Calculated properties

The band of the umbrella of CH3 bonded to C (mixed with the scissor of CH2 bonded to C and Ru; C-C stretch of CH2 bonded to C and Ru; the lower in wavenumber of 2 such; one mode per cell) at the reacting site after the step Ru(dmbd)(CO)3 → Ru(dmbd)(CO)2* + CO* (dmbd = 2,3-dimethylbutadiene) on clean W(110) (1.1 nm² cell) was studied in rev-vdW-DF2 (remark: such values missed their lab check in r2SCAN+rVV10; the product may have lower forms), where its harmonic frequency equals 1324 1/cm.

The band of the O-H stretch of OH bonded to two Al (2 modes per cell) at the reacting site after the step O-SiMe3* + ZnEt2 → O-ZnEt* + SiMe3Et (earlier: SiMe3(NMe2) binds at O-H and loses NMe2 as HNMe2) on hydroxylated α-Al₂O₃(0001) slab bearing 15.3 bridging OH per square nanometer of surface (1.4 nm² cell) was studied in GGA-PBEsol (remark: another conformer than in r2SCAN+rVV10; the product may have lower forms), where its average length of the bonds undergoing the stretching vibration equals 0.967 angstrom.

A Ga atom (bonded to 5 O; 3.26 Å from the defect) at an O vacancy holding one H (charge +1; as H on metal; the missing O was bonded to 1 In and 2 Ga; nearest metals Ga at 1.8 Å, Ga at 1.9 Å, In at 2.1 Å, Ga at 3.0 Å and Ga at 3.3 Å) in amorphous In-Ga mixed oxide with a molar In-to-Ga ratio of 1:2 was studied in r²SCAN (remark: such values missed their lab check; a learned potential made the glass), where its nuclear quadrupole coupling constant C_Q of ⁷¹Ga equals 11.5 MHz and its asymmetry ηQ of the quadrupole coupling tensor equals 0.64.

diffusion of the interstitial F along the Σ11 (113)[1-10] symmetric tilt grain boundary in L12 Al3Sc was studied in r²SCAN (remark: not checked against measurements), where its ΔE_seg (reference: same defect in bulk Al₃Sc, negative = segregation favored) equals -1.32 eV.

Within HSE06 on r2SCAN geometries, an O atom (bonded to 1 In, 1 Ga and 2 Zn; to 1 In, 1 Ga and 1 Zn without the defect; 2.96 Å from the defect) at an O vacancy with one H 2.7 Å away (charge -1; as H on metal; the missing O was bonded to 2 In and 1 Ga; the metals nearest to the vacant site are In at 1.5 Å, Ga at 1.7 Å, In at 2.9 Å, Zn at 3.2 Å and In at 3.3 Å) in amorphous In-Ga-Zn oxide (In:Ga:Zn = 3:1:1) (remark: such values missed their lab check; a learned potential made the glass; metals trap two of the electrons, and in HSE06 such forms are almost never as stable as charge +1; includes a lasting rearrangement of the glass) is found to have a ¹⁷O C_Q of 4.75 MHz.

Within r²SCAN, the complex formed by a carbon substitutional on silicon and a vacancy on the nitrogen sublattice in β-Si₃N₄ (on the N site with 3 Si neighbours at a mean 1.74 Å, net spin 0 μB at charge -1 and 1 μB at charge -2, in a metastable form at charge -2) (remark: such values missed their lab check) is found to have a free-to-bound emission linewidth at 0 K (hole capture in charge state -2) of 0.56 eV.

Within r2SCAN+rVV10, initially bare Ge(100), with buckled dimers (p(2×2)), after adsorbing 0.8 S per nm² (1.28 nm² cell) is found to have a number of severed backbonds in the slab cell of 0.

A surface Cu atom (bonded to H and 9 Cu; level with the adsorbate-free surface's top heavy atom; one of 2 alike) beside the adsorbed product of the step NH2* → NH* + H* (earlier: NH2 is adsorbed alone) on bare Cu(111) (coverage 1.14 per nm²) was studied in r2SCAN+rVV10 (remark: the product may have lower forms), where its Cu–H bond length equals 1.72 angstrom, its minimum bond distance r_min(Cu–Cu) equals 2.47 angstrom and its maximum bond distance r_max(Cu–Cu) equals 2.55 angstrom.

Within HSE06, the complex formed by an arsenic-on-gallium antisite defect and a boron substitutional on gallium in zincblende GaAs (charge +1, spin 1/2, about Cs symmetry, nucleus: As with 3 Ga at 2.46 to 2.47 Å and 1 As at 2.57 Å, 4.5 Å from the atom with the most spin) (remark: the isotropic part lacks core polarization; in a test radical the isotropic part was over 25% off the all-electron value) is found to have an arsenic-75 hyperfine tensor eigenvalue with the smallest absolute value of 153 MHz, an arsenic-75 hyperfine tensor eigenvalue with the middle absolute value of 157 MHz and a largest-magnitude principal value of the ⁷⁵As hyperfine tensor of 368 MHz.

Within r²SCAN, extra O atom at an interstitial site near the SiO₂/Si₃N₄ interface (0.5 Å into the amorphous SiO2 from interface 2, bonded to 2 Si at charge +2, bonded to 2 Si at charge -2) (remark: one site in one model; includes a wider rearrangement of the stack; its depth differs with its charge; the same calculation in HSE06 missed its lab check) is found to have an Et − Ev (0/-2), a-Si₃N₄ of 0.82 eV.

P diffusion along the Σ3 (112)[1-10] symmetric tilt grain boundary in bcc Mo was studied in RPBE (remark: the same calculation in r2SCAN missed its lab check), where its segregation energy relative to the most stable site in bulk Mo (negative = favourable) equals -0.43 eV.

Within PBEsol on HSE06 geometries, the complex formed by a magnesium substitutional on hafnium and a tungsten substitutional on hafnium in HfZrO₄ (Pc, no. 7) (polar orthorhombic phase, Hf and Zr in alternate (001) planes, charge -2, spin 1, about C1 symmetry, nucleus: Mg with 6 O at 2.07 to 2.30 Å, part of the defect, 3.57 Å from the atom with the most spin) is found to have a N↑ − N↓ in the atom's Voronoi cell of 0.003 electrons.

the gas-phase dissociative ionization e⁻ + TeMe(OSiMe3) → Te(OSiMe3)⁺ + CH3 + 2 e⁻ was studied in PBE0-D3(BJ)//ωB97X-D3(BJ) (remark: not checked against measurements), where its thermodynamic threshold energy at 0 K equals 10.04 eV.

Within PBEsol on HSE06 geometries, the complex formed by a lithium substitutional on gallium and an oxygen substitutional on nitrogen in wurtzite GaN (P6₃mc, no. 186) (charge 0, spin 1/2, about Cs symmetry, nucleus: Ga with 4 N at 1.94 to 1.95 Å, 4.38 Å from the atom with the most spin, mean of 2 alike) (remark: the isotropic part lacks core polarization) is found to have a ⁶⁹Ga isotropic hyperfine coupling of -9.40 MHz and an axial hyperfine coupling constant b of ⁶⁹Ga (with A∥ = a + 2b) of 0.98 MHz.

Within r2SCAN ΔSCF on r2SCAN+rVV10 geometries, an O atom (bonded to C and Ir; one of 3 alike) of intact adsorbed Ir(acac)3 on clean Ir(111) (coverage 0.63 per nm²) (remark: its lab check passed, but had no case like this; a charge-transfer final state, so the main line may lie higher) is found to have an O 1s core-level binding energy relative to EF (calibrated against one experimental peak) of 531.92 eV.

Within PBEsol on HSE06 geometries, the complex formed by a chlorine substitutional on carbon and a scandium substitutional on silicon in 4H-SiC (4H polytype, charge -1, spin 1/2, on the hexagonal site of C and the quasi-cubic site of Si, about C1 symmetry, nucleus: C with 4 Si at 1.84 to 1.90 Å, 1.84 Å from the atom with the most spin) is found to have a ¹³C Fermi contact term a of 29.5 MHz, a ¹³C anisotropic hyperfine parameter b (A∥ = a + 2b) of 1.64 MHz and a N↑ − N↓ in the atom's Voronoi cell of 0.027 electrons.